First-principles data

hydroxylated (0001) surface of wurtzite ZnO, bearing 5.6 bridging OH per nm², after uptake of 0.9 HCl per nm², removal of one surface atom as H2O(g), simulation cell with a 1.08 nm² cross-section parallel to the surface
functional: rev-vdW-DF2//r2SCAN+rVV10
remark: not checked against measurements; a rebuilt layer, which a real surface needn't reach; an upper bound; the polar slab has an unscreened field
E_removal (easiest site found, any ligands from the surface): 1.22 eV

monolayer Cl-terminated Si(111) (one Cl per top Si atom) after uptake of a further 3.5 Cl atoms per nm², removal of one surface atom as SiCl4(g), simulation cell with a 1.15 nm² cross-section parallel to the surface
functional: HSE06//r2SCAN+rVV10
remark: not checked against measurements; a rebuilt layer, which a real surface needn't reach; an upper bound
E_removal (easiest site found, any ligands from the surface): 0.67 eV

F adsorbed on clean Al(111), coverage 7.3 nm⁻², removal of one surface atom as AlF3(g), simulation cell with a 0.83 nm² cross-section parallel to the surface
functional: r2SCAN+rVV10
remark: not checked against measurements; a rebuilt layer, which a real surface needn't reach; an upper bound
E_removal (easiest site found, any ligands from the surface): 2.32 eV

HF/fluorinated α-Al2O3(0001), θ(HF) = 1.5 nm⁻², bridging F before adsorption 15.3 nm⁻², removal of one surface atom as AlF3(g), simulation cell with a 1.37 nm² cross-section parallel to the surface
functional: RPBE//r2SCAN+rVV10
remark: not checked against measurements; a rebuilt layer, which a real surface needn't reach; an upper bound
E_removal (easiest site found, any ligands from the surface): 1.79 eV

anatase TiO2(101) with 3.4 HF per nm² adsorbed on the clean surface, removal of one surface atom as H2O(g), simulation cell with a 1.16 nm² cross-section parallel to the surface
functional: rev-vdW-DF2//r2SCAN+rVV10
remark: not checked against measurements; a rebuilt layer, which a real surface needn't reach; an upper bound
E_removal (easiest site found, any ligands from the surface): 1.00 eV

F adsorbed on clean AlN(10-10), coverage 8.6 nm⁻², removal of one surface atom as AlF3(g), simulation cell with a 0.93 nm² cross-section parallel to the surface
functional: rev-vdW-DF2//r2SCAN+rVV10
remark: not checked against measurements; a rebuilt layer, which a real surface needn't reach; an upper bound
E_removal (easiest site found, any ligands from the surface): 6.38 eV

Br-substituted, OH-terminated amorphous InGaZnO4 (rearranged, 5.2 OH nm⁻² replaced), removal of one surface atom as GaBr3(g), simulation cell with a 1.16 nm² cross-section parallel to the surface
functional: r2SCAN+rVV10
remark: not checked against measurements; a rebuilt layer, which a real surface needn't reach; an upper bound; one patch of a glass that a learned potential made
E_removal (easiest site found, any ligands from the surface): 4.87 eV

F adsorbed on clean Cu(110), coverage 5.6 nm⁻², removal of one surface atom as CuF(g), simulation cell with a 0.72 nm² cross-section parallel to the surface
functional: rev-vdW-DF2//r2SCAN+rVV10
remark: not checked against measurements; an upper bound
E_removal (easiest site found, any ligands from the surface): 3.61 eV